Within DFT (PBEsol), Ba2RuPbO6 in P4/mmm is found to have an energy of formation of -1.78 eV/atom.
rhombohedral ordered W0.5Mo0.5 in R-3m was studied in MACE-MPA-0 (machine-learned potential), where its energy of formation equals 0.39 eV/atom.
Within DFT (r2SCAN), orthorhombic ZrTi2N3 in Immm is found to have an energy of formation of -1.93 eV/atom.
Within DFT (LDA), tetragonal CuTl5Se8 in P-42m is found to have an energy of formation of -0.16 eV/atom.
Within PBE+U, Sr2CaMn3O9 in Fmm2 is found to have an energy of formation of -2.46 eV/atom.
Within PET-MAD-S 1.6 (machine-learned potential), hexagonal B2NP in P-6m2 (remark: doubtful: it includes the strain energy of another functional's geometry) is found to have an energy of formation of 0.10 eV/atom.
Experimentally, SiC (phase not stated) has a formation enthalpy of -65.3 kJ/mol, or -0.338 eV/atom (298 K, marked uncertain). Within DFT (r2SCAN), 24R-SiC in R3m (remark: doubtful: it includes the strain energy of another functional's geometry) is found to have an energy of formation of -0.36 eV/atom.
tetragonal AgAl3 in P4/mmm was studied in DFT (PBE), where its energy of formation equals -0.01 eV/atom.
tetragonal Hf2TiVN4 in P4mm was studied in optB88-vdW (remark: doubtful: it includes the strain energy of another functional's geometry), where its energy of formation equals -1.84 eV/atom.
Within DFT (PBEsol), Heusler LiPd2Ge in Fm-3m is found to have an energy of formation of -0.62 eV/atom.
Within MACE-MPA-0 (machine-learned potential), hexagonal AgInBi2 in P-6m2 is found to have an energy of formation of 0.06 eV/atom.
Within DFT (PBEsol), trigonal Ba2TiNbS6 in P-3m1 is found to have an energy of formation of -1.89 eV/atom.
Within PET-OMat-S (machine-learned potential), trigonal ZnSiN2 in P3m1 is found to have an energy of formation of -0.52 eV/atom.
Within PET-OMat-S (machine-learned potential), rhombohedral TiMg in R-3m is found to have an energy of formation of 0.20 eV/atom.
monoclinic TaSnPt2Te8 in P2/m was studied in AM05, where its energy of formation equals -0.17 eV/atom.
Within MACE-MPA-0+D3(BJ) (machine-learned potential), delafossite AgTaN2 is found to have an energy of formation of -0.52 eV/atom.